| Formula | Symmetry | Method | Real permittivity ε′ at 633 nm | Imaginary permittivity ε″ at 633 nm |
|---|---|---|---|---|
| Mg5Pd2Ga5 | C2/m | r²SCAN | -14 | 22 |
| YCuGa₅ | P4/mmm, #123 | r²SCAN | -10 | 30 |
| La₂Ir₃ZnAl₄ | P4̄m2, #115 | r²SCAN | -2.5 | 17 |
| La3Ga2Si4 | C2/m | r²SCAN | -1.9 | 17 |
| TaRu₃ | Imm2, #44 | r²SCAN | -0.34 | 44 |
| Y8SiP3Te4 | R-3m | r2SCAN+rVV10 | 6.0 | 7.6 |
| Zr5Ga3S | P63/mcm | r²SCAN | 3.6 | 20 |
| ZrCu3Zn9 | C2/m | r²SCAN | -6.9 | 16 |
| BaPtSn₂ | Cmcm, #63 | r²SCAN | 3.3 | 14 |
| Ba₄Zn₃ | I4/mmm, #139 | r2SCAN+rVV10 | -4.5 | 12 |
| Cu6AgGa6 | Immm | r²SCAN | -20 | 28 |
| Nd₂Fe₁₂P₇ | P6̄, #174 | r²SCAN | 1.5 | 20 |
| CaY5As6 | C2/m | r2SCAN+rVV10 | 4.3 | 7.9 |
| BaAg₅ | F4̄3m, #216 | r²SCAN | -8.1 | 12 |
| NbRh₆Zn₅ | Cmmm, #65 | r²SCAN | 4.6 | 23 |
| Mn2CoInN | P4/mmm | r²SCAN | 2.3 | 17 |